{"formula": "amorphous InGaZnO4", "case": "O atom (bonded to 1 In and 2 Ga; 3.14 Å from the defect) at an O vacancy (charge +2; the missing O was bonded to 3 In and 1 Ga; nearest metals Ga at 2.1 Å, In at 2.3 Å, In at 2.4 Å, In at 2.5 Å and Zn at 3.1 Å)", "xc": "r2SCAN", "remark": "not checked against measurements; a learned potential made the glass; includes a lasting rearrangement of the glass; without the cell's charged background, about 0.2 eV higher per unit of positive charge; with the core hole its sign may differ", "O 1s binding energy shift in the initial-state approximation, relative to the O mean in the pristine film [eV]": 0.01, "initial-state O 1s core-level binding energy shift relative to the same atom in the defect-free structure [eV]": 0.22}
{"formula": "interstitial H near the interface of amorphous HfO2 on amorphous InGaZnO4", "case": "3.7 Å into the amorphous HfO2 from interface 2, bonded to 1 O at charge +1, bonded to 2 Hf at charge -1, Fermi level at the VBM of amorphous InGaZnO4, against H2 molecules", "xc": "HSE06", "remark": "one site in one model; not checked against measurements", "defect formation energy E_f for q = +1 [eV]": -3.29}